Computed values

- Pa3LiRb4S8 (R-3m): r²SCAN+rVV10 plasma frequency 0.60 eV, rms Fermi velocity 1.03 ×10⁵ m/s, resistivity times mean free path 175 ×10⁻¹⁶ Ω m², lowest plasma frequency 0.52 eV, highest plasma frequency 0.63 eV, resistivity times mean free path along best axis 154 ×10⁻¹⁶ Ω m²
- Au2Sr2Sb (C2/m): r²SCAN+rVV10 nearest neighbours (Au–Au) 2.73 Å, nearest neighbours (Au–Sb) 2.73 Å, nearest neighbours (Sr–Au) 3.23 Å
- ZnRh4Hf3 (R-3m): DFT-r2SCAN colour CIELAB (L*) 67, colour CIELAB (a*) 3, colour CIELAB (b*) -2, colour CIELAB (C*) 4
- NpCrK2Te4 (P2/m): DFT-HSE06 calculated least direct gap 0.61 eV
- FeRu5Al6 (Immm): DFT-r2SCAN electrons per atom (filled shells, Fe 3d) 6.6, band centre from the Fermi level (filled shells, Fe 3d) -3.39 eV, electrons per atom (filled shells, Ru 4d) 7.7, band centre from the Fermi level (filled shells, Ru 4d) -2.31 eV, electrons per atom (filled shells, Al 3p) 2.0, band centre from the Fermi level (filled shells, Al 3p) -3.91 eV
- InPd5Mg6 (Immm): DFT-r2SCAN plasma frequency 6.65 eV, rms Fermi velocity 9.37 ×10⁵ m/s, resistivity times mean free path 10.8 ×10⁻¹⁶ Ω m², lowest plasma frequency 6.21 eV, highest plasma frequency 6.88 eV, resistivity times mean free path along best axis 10.1 ×10⁻¹⁶ Ω m²
- Ga4Au6Sr (P-6m2): DFT-r2SCAN elastic constant (C11) 145 GPa, elastic constant (C12) 98.7 GPa, elastic constant (C13) 77.1 GPa, elastic constant (C33) 127 GPa, elastic constant (C44) 16.7 GPa
- NaTaVO5 (C2/c): r²SCAN+U volume 13.1 Å³/atom
- Li6B4O9 (P21/c): DFT-r2SCAN electron density of states mass 0.72 m_e, effective density of conduction states at 300 K 1.5e+19 per cm³, distance to the next conduction band 0.00 eV, hole mass 15 m_e, hole density of states mass 11 m_e, effective density of valence states at 300 K 8.7e+20 per cm³
- Sr2AuGeSi2 (Fmmm): DFT-r2SCAN resistivity times mean free path along worst axis 138 ×10⁻¹⁶ Ω m²
- NaIn2TiI6 (P1): r²SCAN+U+rVV10 volume 38.1 Å³/atom
- VInCsBr6 (P312): DFT-HSE06 calculated least direct gap 2.61 eV